DFT results

Formula & Space group & Theory & Remark & Threshold energy for direct absorption of 1 per micrometer [eV] & Calculated energy difference ΔE (absorption onset minus band gap) [eV] & Threshold energy for direct absorption of 10 per micrometer [eV] & α_dir(589 nm) [per μm] & Limiting efficiency of a 0.5-micrometre-thick solar cell based on the direct absorption spectrum [%] \\
\hline
Mn₃FeCr₈O₁₆ & Cm & r2SCAN+U shifted to the HSE06 gap & - & 2.95 & 0.08 & 4.33 & 0.00 & 4.8 \\
C17H12FNO & P-1 & r2SCAN+rVV10 shifted to the HSE06 gap & - & 3.52 & 0.01 & 3.57 & 0.00 & 1.2 \\
C13H10Cl2N2O & P-1 & r2SCAN+rVV10 shifted to the HSE06 gap & - & 3.50 & 0.04 & 3.54 & 0.00 & 1.1 \\
Nd₂Co(SO₄)₂(TeO₃)₂ & P1̄ & r2SCAN+U shifted to the HSE06 gap & 4f levels left out & 5.10 & 0.45 & 5.92 & 0.00 & 0.0 \\